- MoTa3W2 (P4/mmm, #123): DFT-r2SCAN density of states within about 0.2 eV of the Fermi level 0.714 states/eV per atom